PBEsol gives the (001) surface of GdBiO4 [P21/c] (7.7 Å film) an ionization potential of 5.90 eV.
HSE06 predicts that a slab cut parallel to the (010) plane of O4TiV (t_film ≈ 8 Å, surface ∥ parent {100}_tet) (remark: doubtful) has an ionization potential of 5.73 eV.